Task: estimate the r2SCAN result for a (100)-oriented surface of ScPd$_5$Ag$_2$ (I4/mmm) (9.9 Å thick film).
Answer: average nearest-neighbor distance 2.746 Å, vertical distance between the film's topmost and bottommost nuclei 8.174 Å and minimum nearest-neighbour distance 2.676 Å